DFT results

Crystal  Space group  Theory  Shear modulus μ [GPa]  Young's modulus [GPa]
orthorhombic copper gold telluride Cu₅Au₃Te  Cmcm  r2SCAN  24  64
tetragonal cesium calcium hydride Cs₂CaH₄  I4/mmm  r²SCAN+rVV10  11  26
monoclinic Mn₂As₂O₇  P2₁/c  r2SCAN  40  105
rhombohedral calcium lanthanum telluride CaLa₂Te₄  R3̄m  r²SCAN+rVV10  13  34
hexagonal intermetallic Ta₄PtZn₂  P6₂22  r2SCAN  103  266
K2As3  Fddd  r2SCAN  9  22
tetragonal yttrium zirconium nitride Y₄ZrN₅  I4/m  r2SCAN  139  334
NaIn2Ga  Pnma  r²SCAN+rVV10  11  31